Calculated properties

r2SCAN predicts that galena (PbS) [Fm-3m] (-0.5% biaxial strain in the (110) plane) has a lowest q = 0 optical phonon frequency ν_opt (minus sign if imaginary) of 44.94 cm-1.
PET-MAD-S 1.6 (machine-learned potential) predicts that ZrAgIn [No. 189] has a bulk modulus B of 94 GPa.
WC gives MgPb2ZnTe4 [No. 82] a calculated smallest valence-to-conduction band gap at the same k-point of 1.426 eV.
r²SCAN+SOC predicts that FePt2Ni [No. 123] (-1.5% biaxial strain parallel to (001)) has a magnetic moment per atom of 1.26 μ_B/atom.
PBEsol predicts that Sr3Ag2Zn2P4 [No. 164] (-2.4% biaxial strain parallel to (10-10)) has a density of states N(E) averaged over approximately E_F ± 0.4 eV of 0.089 states/eV per atom, an energy difference ΔE with respect to the unstrained lattice of 10.84 meV/atom and an average in-plane stress (σ_xx + σ_yy)/2 (tensile > 0) of -3.374 GPa.
DSH predicts that Sn4H8N2S2 [C2/c] (+2% biaxial strain in the (001) plane, other dimensions held) has a calculated smallest valence-to-conduction band gap at the same k-point of 3.910 eV.
TASK gives Cs3NbO8 [No. 121] (remark: doubtful) a hole eff. mass (directional harmonic avg.) of 5.637 m_e.
r2SCAN gives La6As2SbBi3 [No. 12] (-1% biaxial strain parallel to (010)) a density of states N(E) averaged over approximately E_F ± 0.4 eV of 0.139 states/eV per atom, an energy difference ΔE with respect to the unstrained lattice of 2.431 meV/atom and an average in-plane stress (σ_xx + σ_yy)/2 (tensile > 0) of -1.141 GPa.